First-principles data

Calculations on the F–Be complex (Fᵢ–Be_{Si}) in 4H-CSi (4H polytype, charge -1, on the Si site with 4 C at 1.89 to 1.90 Å, atom: Be with 1 F at 1.54 Å and 3 C at 1.80 to 1.87 Å, part of the defect) with r2SCAN ΔSCF (remark: such values missed their lab check, which had only other elements; functionals differ on Be's initial-state shifts) yield an initial-state part of the Be 1s shift (relative to Be on Si's site at charge -2) of 0.75 eV and a final-state (screening) part of the Be 1s shift (relative to Be on Si's site at charge -2) of 0.33 eV.
With r2SCAN+rVV10 in VASP, we obtain for hydroxylated bixbyite In₂O₃(111) (3.4 bridging OH per nm²) with adsorbed C₂H₆ (adsorbed as the whole molecule, 0.56 per square nanometre) (remark: not checked against measurements) an adsorption energy (negative if bound) of -0.39 eV.
With hybrid DFT (HSE06), we obtain for Pt at the B position in c-BN (remark: not converged with the cell's size; spin-orbit coupling matters here, and is left out; less sure for a partly filled d or f shell; a charge may not be stable; the host's gap may be too narrow) a transition level above valence band (-2/-3) of 5.60 eV and a transition level below conduction band (-2/-3) of 0.19 eV.
With DD-RSH-CAM, we obtain for Si at the As position in luzonite Ga₀.₇₅Al₀.₂₅As (space group P4̄3m, No. 215) (ordered phase of the alloy) (remark: may be too deep; this method missed its lab check) a transition level above valence band (0/-1) of 0.30 eV and a transition level below conduction band (0/-1) of 1.59 eV.
With HSE06 ΔSCF on r2SCAN geometries, we obtain for an O atom (neighbours Ga at 1.85 Å (which has 4 O), In at 2.14 Å (5 O), In at 2.18 Å (5 O); 2.61 Å from the defect) at an O vacancy (charge 0; the missing O was bonded to 3 In and 1 Ga; nearest metals In at 1.5 Å, In at 2.4 Å, Ga at 2.5 Å, In at 2.6 Å and In at 2.8 Å) in amorphous InGaO_x (In/Ga = 3/1) (remark: not checked against measurements; a learned potential made the glass; it may ionize in a larger cell; includes a lasting rearrangement of the glass) a core-level O 1s binding-energy shift (relative to its element's mean in the defect-free film) of 0.06 eV.
Calculations on Zn at the Hf position in HfO₄Si (space group I4₁/amd, No. 141) (charge -1, spin 1/2, about Cs symmetry, nucleus: O with 1 Si at 1.61 Å and 2 Hf at 2.12 to 2.25 Å, 2.67 Å from the atom with the most spin, mean of 2 alike) with DD-PBE0 on HSE06 geometries (remark: this charge is never the stable one) yield an isotropic ¹⁷O hyperfine coupling a of -0.61 MHz, an axial ¹⁷O hyperfine coupling b (A∥ = a + 2b) of -3.94 MHz, a quadrupole coupling eQVzz/h of ¹⁷O of -2.55 MHz and a net spin on the atom (in its Voronoi cell) of 0.020 electrons.
With HSE06 on r2SCAN+rVV10 geometries, we obtain for tetragonal (P42/nmc) ZrO2 with Sr on 6.25% of the cation sites and W on 6.25% of the cation sites (stress-free, one quasi-random Zr28Sr2W2O64 cell) (remark: the same calculation in r2SCAN+rVV10 missed its lab check) an energy relative to the polar Pca21 phase of -19.5 meV per formula unit.
With r2SCAN+rVV10, we obtain for an isolated GaN(0001) slab of 7 cation planes built from the P6_3mc wurtzite phase (2×2 cell (35 Å²), OH⁻ on the +P face and H⁺ on the −P face, 3 each, 1 In-for-Ga substitution(s) in the middle layers) (remark: not checked against measurements) a solution energy (taking up wurtzite InN and giving off wurtzite GaN) of 0.507 eV per In.
Calculations on heavily tin-doped AlP (F-43m, 1.5×10²¹ dopant atoms/cm³ on 6.25% of the aluminum sites) (periodic dopants in charge state q = 0, undoped lattice parameters from r2SCAN, w/o SOC) with TASK on r2SCAN geometries (remark: not checked against measurements; the Fermi level is uncertain) yield a Fermi level above the conduction band edge of 0.450 eV.
Calculations on a C atom (in C5H12CuNO; bonded to 3 H and C) of the adsorbed product of the step Si-H* + Cu(dmap)2 → Si-Cu(dmap)* + Hdmap (dmap = 1-dimethylamino-2-propoxo) on Si(100)-(2×1), with one H on each dimer atom (coverage 0.85 per nm²) with PBEsol ΔSCF on r2SCAN+rVV10 geometries (remark: its lab check passed, but had no case like this; the product may have lower forms) yield a core-level C 1s binding energy (from the vacuum level of the adsorbate-free surface, calibrated to one measured line) of 289.23 eV.
With DFT (r2SCAN), we obtain for Si_Ga at the Ga core of the perfect 60° dislocation in gallium arsenide GaAs (space group F4̄3m, No. 216) (Burgers vector 1/2⟨110⟩, line along ⟨110⟩, glide plane (111), core structure: glide set, with a 5/7 ring and a single period, one defect per 16.0 Å of line) (remark: not checked against measurements; includes the potential of a charged line, which depends on the cell) a transition level above the bulk valence band (+1/-1, at the core) of 0.44 eV.
With rev-vdW-DF2, we obtain for CH3 adsorbed on Rh(111) precovered with 2.5 Me-amd per nm² (1.57 nm² cell, Me-amd: N,N'-dimethylacetamidinate) a net Bader charge on the adsorbate of -0.23 e, a work function change on adsorption of -0.05 eV and a highest harmonic wavenumber of the adsorbate of 2795 cm-1.
With DFT (r2SCAN), we obtain for Sb-substituted rutile GeO₂ (P42/mnm) ([Sb] = 7.5×10²⁰ cm⁻³, 2.08% of Ge sites) (periodic charge-neutral doping, pristine r2SCAN lattice constants) (remark: not checked against measurements) a change from spin-orbit coupling in the Fermi level's depth in the band (undoped host with as many electrons in rigid bands) of 0.000 eV.
With HSE06 on r2SCAN geometries, we obtain for an O atom (bonded to 4 Zn; 3.18 Å from the defect) at an O vacancy holding one H (charge +1; as H on metal; the missing O was bonded to 1 Ga and 2 Zn; nearest metals Ga at 1.8 Å, Zn at 1.9 Å, Zn at 2.6 Å, Zn at 3.4 Å and Ga at 3.4 Å) in amorphous GaZnO_x (Ga/Zn = 1/2) (remark: such values missed their lab check; a learned potential made the glass) a quadrupole coupling C_Q of ¹⁷O of 2.35 MHz.
Calculations on zinc blende ZnO doped with Y on 4.17% of cation sites, charge-compensated by cation vacancies on 2.08% of cation sites (zero stress, one Zn₄₅Y₂O₄₈ special quasirandom structure (SQS)) with DFT (r2SCAN) (remark: the same calculation in HSE06 missed its lab check) yield a computed band gap (counting any defect levels) of 1.31 eV.
With DFT (r2SCAN), we obtain for an O atom (bonded to 3 Ga at 1.85 to 1.90 Å) in Ga₂O₃ (amorphous) (defect-free quenched configuration #5) (remark: such values missed their lab check; a learned potential made the glass) a quadrupole coupling C_Q of ¹⁷O of 6.15 MHz and a field-gradient asymmetry η of 0.12.